compound  space group  case  theory  remark  strain energy per atom [meV/atom]  avg. in-plane stress (+ = tension) [GPa]
Sr2Rh2GeSi  P4mm  under biaxial strain of -2% in the (001) plane  LDA  doubtful: it relaxed to a cell whose proportions differ from the given one's by over 8%  6.931  -2.708